According to r²SCAN, gamma-Li2BeSiO4 has a bulk modulus B of 115 GPa.

According to r2SCAN+U, lithium chromium molybdenum oxide (LiCrMo2O8) (P2) has a density of 4.87 g/cm³ and an E_hull (compound itself excluded from the hull) of 40 meV/atom.

At the PET-MAD, by classical dynamics at 300 K level, rubidium lithium aluminum fluoride (Rb2LiAlF6) (Fm-3m) (temperature: 1200) shows a linear CTE at 300 K (MD, universal potential) of 36.5 ×10⁻⁶ K⁻¹.

At the r2SCAN+U level, rubidium iron fluoride (RbFe2F6) (Imm2) shows a calculated bandgap of 1.09 eV.